Simulation summary

Q: What does r2SCAN give for CsLuTe2(11-20) (R-3m) (6.6 Å thick film)?
A: The theoretical VBM–CBM gap is 1.41 eV.

Task: estimate the r2SCAN result for Rh3Co4(11-20) (R3m) (6.5 Å thick film).
Answer: theoretical VBM–CBM gap 0.00 eV

Task: estimate the r2SCAN+D3(BJ)-ATM result for InGa2As3(100) (C2) (18.4 Å thick film).
Answer: theoretical VBM–CBM gap 1.01 eV

Task: estimate the HSE12 result for VSnS4(001) (P21/c) (6.2 Å thick film).
Answer: theoretical VBM–CBM gap 2.08 eV